First-principles data

crystal, symmetry, case, method, remark, result, experiment
rhombohedral lanthanum ferrite, -, -, r²SCAN+rVV10, -, density of states within about 0.4 eV of the Fermi level 0.217 states/eV per atom; spin polarisation near the Fermi level -29.14 %; largest spin moment on one atom 3.985 μB, LaFeO3 (Pnma): ordered moment = 4.6 μB (for Fe)
monoclinic Hf₃TaNb₃C₇, Cm, "neutral Hf vacancy (site 3 of 3), supercell size: 42 atoms", r²SCAN, -, density of states within about 0.4 eV of the Fermi level 0.242 states/eV per atom, -
Fe10GaAl5, C2, "neutral Al vacancy (next to 8 Fe and 2 Ga), 32-atom cell", SOGGA11, -, density of states within about 0.4 eV of the Fermi level 0.923 states/eV per atom; spin polarisation near the Fermi level -27.49 %; net spin moment of the cell 37.64 μB; largest spin moment on one atom 2.072 μB, -
orthorhombic Al₂ZrO₅, Cmcm, -, optB86b-vdW, -, electron effective mass 1.36 m_e, -
V6MnCo, P4/mmm, "neutral H interstitial, 32-atom cell, from the pure elements", PET-OMat-S (machine-learned potential), -, formation energy 0.1 eV, -
tetragonal TiNbMoAl, P4mm, -, r²SCAN+SOC, -, density of states within about 0.4 eV of the Fermi level 0.529 states/eV per atom, -
tetragonal Zr₄AuIn₃, P4/mmm, "Na-for-Zr substitution (next to 8 In and 4 Zr), 1 in every 16 substituted", HSE06, -, density of states within about 0.4 eV of the Fermi level 0.500 states/eV per atom, -
cubic La₃CBi, Pm-3m, -, HSE06, -, bulk modulus 65 GPa, -
tetragonal CdO (cadmium oxide), I4/m, "(110)-oriented surface, film thickness 12.8 Å", HSE06, -, surface energy 0.4 J/m2, "CdO (Fm-3m): mean surface energy = 0.5 J/m² (rough surface enthalpy from heat of dissolution of powder, heat of solution calorimetry)"
Li4Si2SeS5, Cm, -, PBEsol, -, longitudinal speed of sound in a polycrystal 5.092 km/s; transverse speed of sound in a polycrystal 2.650 km/s; elastic Debye temperature 326.2 K, -
hexagonal TiNbMo₂N₄(11-20) slab, P-6m2, film thickness 4.3 Å, HSE06, -, calculated band gap 0.0 eV, -
L12 PdCu₃, -, "Mo-for-Pd substitution, 25% Mo doping", PBEsol, -, density of states within about 0.4 eV of the Fermi level 0.637 states/eV per atom, -
orthorhombic Mg₅ZnGa₆(001) slab, Immm, film thickness 12.7 Å, N12, doubtful: it includes the strain energy of another functional's geometry, surface energy 0.9 J/m2, -
TiIr8, I4/mmm, -, PET-OMat-S (machine-learned potential), -, shear modulus (Hill average) 177.4 GPa; Young's modulus (Hill average) 446.0 GPa; elastic constant C11 578.1 GPa; elastic constant C12 118.5 GPa; elastic constant C13 221.2 GPa; elastic constant C33 470.2 GPa, -
orthorhombic copper germanate, -, -, r²SCAN+rVV10, -, largest spin moment on one atom 0.688 μB, -
Zr2CoGe, P21/m, "(001) surface, 6.9 Å film", vdW-DF-cx, doubtful: it includes the strain energy of another functional's geometry, surface energy 2.1 J/m2, -
monoclinic Cu₂HgGeSe₂Te₂, C2, "I-for-Te substitution, 1 in every 8 substituted", r²SCAN, -, lattice constant a 12.99 Å; lattice constant b 6.020 Å; lattice constant c 5.994 Å; mean distance from the doped site to its 4 nearest neighbours 2.865 Å; change in volume per atom 1.478 %, -
tetragonal SrMg₄Ag₂(001) slab, P4₂/mnm, film thickness 4.6 Å, HSE12s, doubtful, density of states within about 0.2 eV of the Fermi level 0.403 states/eV per atom, -
tetragonal Sc₂CoNiGa₁₀, P4/mmm, "neutral antisite Sc on the Ga sublattice (next to 2 Co, 7 Ga and 2 Sc), supercell size: 28 atoms", HSE06, -, density of states within about 0.4 eV of the Fermi level 0.275 states/eV per atom, -
orthorhombic Ta₃WIr₄, Pmmm, "Ag-for-Ir substitution (next to 4 Ir and 8 Ta), 1 in every 16 substituted", TM, -, density of states within about 0.4 eV of the Fermi level 0.614 states/eV per atom, -
sulphotsumoite (Bi₃Te₂S), -, -, OFR2, -, calculated gap between filled and empty levels 0.000 eV, -
monoclinic BaAg₆In₆, C2/m, "neutral antisite Ba on the In sublattice (site 3 of 3), 26-atom host supercell, chemical potentials taken from the elemental phases", PBEsol, -, formation energy 0.9 eV, -
Ga7BAs4Sb4, Amm2, "S substituting for As (site 1 of 3), 1 in 8", r²SCAN+D3(BJ), -, substitution energy 0.3 eV, -
hexagonal Ni₂Mo₃O₈, P6₃mc, "neutral Mo vacancy, 26-atom host supercell, chemical potentials taken from the elemental phases", SOGGA11, doubtful: it includes the strain energy of another functional's geometry, formation energy 3.4 eV, -
Cu3Au-type Pt₃In(111) slab, -, film thickness 9.2 Å, r²SCAN+D3(BJ)+SOC, -, density of states within about 0.2 eV of the Fermi level 0.840 states/eV per atom, -
tetragonal ordered Sc₀.₅Al₀.₅N, P-4m2, -, LDA, -, calculated band gap 2.0 eV, -
ordered Mg₀.₂₅Cd₀.₅Hg₀.₂₅Te, -, "(11-20) film, thickness ≈ 9 Å, Se substituted for the outermost Te", HSE06, -, ionization potential 6.0 eV, -
trigonal Ni₇PdSe₈, P-3m1, -, r²SCAN, -, volume 16 Å³/atom, -
Pt7Cu4, P-1, "(010) surface, 13.8 Å film", r²SCAN+SOC, -, calculated band gap 0.0 eV, -
hexagonal CaIn₂, P6₃/mmc, -, PBEsol, -, volume 26 Å³/atom, -
MgSc3In, Cmcm, -, PBEsol, -, formation energy -0.3 eV/atom, -
rhombohedral PbSnSSe, R3m, "neutral S interstitial, supercell size: 32 atoms", HSE06, -, calculated gap between filled and empty levels 0.035 eV, -